ordered SrGa1.5Al0.5 (No. 187), neutral Al self-interstitial (Al_{i}), 24-atom supercell, elemental reference states; PBEsol+D3 (remark: doubtful: it includes the strain energy of another functional's geometry); ΔEf 0.7 eV
LaPtAs (No. 194), neutral Pt-on-As antisite defect (Pt_{As}), 36-atom supercell, elemental reference states; PET-OMAD-S (machine-learned potential); ΔEf 1.3 eV
Y3Zn (No. 123), neutral Y vacancy defect (v_{Y}) (4-fold site), 32-site supercell, μ_Y at the Y-rich limit; DFT-r2SCAN; ΔEf 2.1 eV
CoAu2CuSn4 (No. 156), neutral Cu-on-Au antisite defect (Cu_{Au}) (next to 1 Au, 1 Cu and 6 Sn), 32-atom supercell, elemental reference states; DFT (LDA) (remark: doubtful: it includes the strain energy of another functional's geometry); ΔEf 0.6 eV
Cd3Zn2Se4Te (Imm2), neutral Te-on-Cd antisite (next to 2 Se and 2 Te), 30-atom cell, from the pure elements; DFT-HSE06 (remark: doubtful: it includes the strain energy of another functional's geometry); ΔEf 2.9 eV
ordered Ge0.75Si0.25 (No. 148), neutral Si vacancy defect (v_{Si}), 64-site supercell, μ_Si at the Si-rich limit; DFT-r2SCAN; ΔEf 1.0 eV
NbMo5Pt2 (No. 115), neutral Pt vacancy defect (v_{Pt}), 32-atom supercell, elemental reference states; DFT-PBEsol; ΔEf 3.7 eV
TiVO3 (No. 161), neutral O vacancy defect (Va_{O}), 40-atom supercell, elemental reference states; optB88-vdW (remark: doubtful: it includes the strain energy of another functional's geometry); ΔEf 6.2 eV
KIBr2 (No. 166), neutral I-on-Br antisite defect (I_{Br}), 28-atom supercell, elemental reference states; r2SCAN-L (remark: doubtful: it includes the strain energy of another functional's geometry); ΔEf 0.3 eV
WB2 (No. 166), neutral B vacancy defect (v_{B}), 36-site supercell, μ_B at the B-rich limit; r2SCAN+rVV10; ΔEf 3.8 eV
LaHfNO2 (No. 24), neutral N vacancy defect (v_{N}), 30-atom supercell, elemental reference states; SevenNet-l3i5+D3(BJ) (machine-learned potential); ΔEf 4.7 eV
Ir2Ni3Cu3Al8 (No. 99), neutral Cu vacancy defect (v_{Cu}) (next to 8 Al, 5 Cu and 1 Ni), 32-atom supercell, elemental reference states; DFT-HSE06 (remark: doubtful: it includes the strain energy of another functional's geometry); ΔEf 0.6 eV
Al3N2As (No. 156), neutral Al self-interstitial (Al_{i}), 48-atom supercell, elemental reference states; MS-B86bl (remark: doubtful: it includes the strain energy of another functional's geometry); ΔEf 2.7 eV
Ca6YSe8 (Fm-3m), neutral H interstitial, 30-atom cell, from the pure elements; DFT-r2SCAN; ΔEf -0.5 eV
Cs2SeS2 (No. 36), neutral Cs vacancy defect (v_{Cs}) (site 1 of 2), 40-atom supercell, elemental reference states; DFT-PBEsol; ΔEf 2.7 eV
CsPd2F5 (C2/c), neutral F vacancy (site 1 of 2), 32-atom cell, from the pure elements; DFT-r2SCAN (remark: doubtful); ΔEf 2.0 eV